DFT results

VF₂Cl₂ (P2/c, No. 13) (at 4.5 GPa) was studied in HSE06+D3(BJ), where its largest single-site spin moment (m_max) equals 1.024 Bohr magnetons.
Nb₅Mo₃ (P4/mmm, No. 123) was studied in HSEsol+SOC, where its average volume per atom equals 16.4 A^3/atom.
Within LDA, ZrTe2 (R-3m) (at 1.5 GPa) is found to have a D(E) averaged from about 0.2 eV below to about 0.2 eV above EF of 0.322 states/eV per atom and a mean magnitude of the group velocity on the Fermi surface of 5.137 10⁵ m/s.
Within HSE06, CsRbSn₂O₃ (R3̄m, No. 166) (-1.6% (101̄0) biaxial strain) (remark: without LO-TO splitting) is found to have a highest Γ-point phonon frequency of 705 cm⁻¹.
Within rVV10, HfSn₂S₆ (R3̄, No. 148) is found to have a calculated Eg of 0.33 eV.
Within r2SCAN, Ba₄N₂HI (R3̄m, No. 166) is found to have a minimum optical phonon frequency ω_min at the Γ point (imaginary modes negative) of 24.59 cm⁻¹, an average ε∞ of 5.684 and a long-wavelength index of refraction (isotropic average) of 2.384.
Within HSE06, Ti3TaIn2 (P4/mmm) (at 10 GPa) is found to have a D(E) averaged from about 0.2 eV below to about 0.2 eV above EF of 0.325 states/eV per atom.
SnCdS₂ (R3̄m, No. 166) (constrained to the SnHgS₂ lattice) was studied in N12, where its calculated Eg equals 0.00 eV.
SrAl3Si (I4mm) was studied in PBEsol, where its room-temperature resistivity equals 18.9 μΩ·cm.
Au₂CuSn (R3m, No. 160) was studied in PBEsol, where its C13 equals 94.46 GPa, its C33 equals 124.4 GPa, its C44 equals 12.85 GPa, its Poisson's ratio (Voigt–Reuss–Hill average) equals 0.451, its longitudinal sound velocity vl (polycrystalline) equals 3.111 km/s and its polycrystalline transverse sound velocity equals 0.928 km/s.
Ca₂ZnH₃O₃F₃ (Cm, No. 8) was studied in r2SCAN, where its effective mass of electrons equals 0.54 m₀.
Within PBEsol+D3, Ba3CdO4 (Cmmm) (on the lattice of Ba3SrO4) is found to have a calculated Eg of 1.17 eV.